Computed values

MACE-MPA-0 (machine-learned potential) predicts that HfTiGe2 in Pmmn (remark: doubtful) has a volume of 17.5 Å3/atom.